Calculated properties

[r2SCAN] HfInSe2 (space group R-3m): basal-plane ρλ = 14.63 10⁻¹⁶ Ω m², ρ0λ along c = 99.09 10⁻¹⁶ Ω m²
[LDA (VWN)] Mg-Ag-Zn compound MgAgZn (space group P-6m2): N(E) within ~0.2 eV of EF = 0.276 states/eV per atom, mean Fermi velocity ⟨vF⟩ = 10.64 10⁵ m/s
[MS-B86bl] Nb-Mn-V-Pt compound Nb2MnVPt4 (space group Cmmm) (remark: doubtful: it includes the strain energy of another functional's geometry): formation energy = -0.67 eV atom⁻¹
[TM] Co-Ru compound CoRu7 (space group Fm-3m): mean atomic volume = 13.2 Å³/atom
[r2SCAN] HfZr5N2 (hafnium zirconium nitride) (space group C2): N(E) within ~0.4 eV of EF = 0.601 states/eV per atom, Γ-point frequency of the computational cell's topmost phonon branch = 499.8 cm-1, alloy formation enthalpy from the P6322 parent compounds Hf3N and Zr3N = 0.628 meV per atom
[OFR2] Hf-Zr-Co-Zn compound HfZrCo2Zn (space group Imm2), +1.5% strain applied along the [010] axis: calculated band gap = 0.00 eV
[MACE-MPA-0+D3(BJ) (machine-learned potential)] In2Ga2TeS5 (space group Cm): formation energy = -0.63 eV atom⁻¹
[PBEsol] Nb4SnC2P (space group P-6m2): electron-phonon resistivity at 300 K = 20.6 μΩ cm
[PBEsol] LaN (lanthanum nitride) (space group P63/mmc): lowest q = 0 optical phonon frequency ν_opt (minus sign if imaginary) = -239.5 cm-1
[HISS] Ni-Ag-Zn compound Ni2AgZn (space group Fm-3m), at 16 GPa (remark: without LO-TO splitting): top zone-centre optical mode = 277 cm-1
[HSE06] BaSrAl2Ga2O8 (space group P-3): calculated direct band gap = 5.398 eV
[HSE06] V-Sn compound V2Sn (space group I4/mmm), at 9 GPa (remark: without LO-TO splitting): top zone-centre optical mode = 291 cm-1
[r2SCAN+SOC] NaLi2BiBr6 (space group R-3): calculated band gap = 2.81 eV
[PBEsol] TaRu5Si4 (tantalum ruthenium silicide) (space group P4/mmm): formation energy = -0.66 eV atom⁻¹
[HSE06] AlGaSb2O8 (space group P2): calculated band gap = 3.70 eV
[HSE06] BaLuO6Cl (space group P312): calculated band gap = 3.01 eV